First-principles data

r2SCAN predicts that AlMg<sub>3</sub>Pd<sub>2</sub> in Fd-3m has a bare Drude plasma energy of 5.06 eV, a lowest bulk plasmon energy of 11.15 eV, a quasi-static Q<sub>LSPR</sub> (−ε<sub>1</sub>/ε<sub>2</sub>) at 633 nm of 0.52, a solar energy absorption of an opaque layer of 30 %, a VLT (10 nm film) of 23 % and a mean ε2 over 800–2500 nm (interband only, no Drude term) of 29.
r2SCAN predicts that Ga<sub>2</sub>MgPd<sub>5</sub> in I4/mmm has a bare Drude plasma energy of 2.99 eV, a minimum Drude plasma frequency over polarization directions of 2.60 eV, a quasi-static Q<sub>LSPR</sub> (−ε<sub>1</sub>/ε<sub>2</sub>) at 633 nm of 0.44, a solar energy absorption of an opaque layer of 34 %, a VLT (10 nm film) of 20 % and a spectral extent of optical hyperbolicity of 0.00 eV.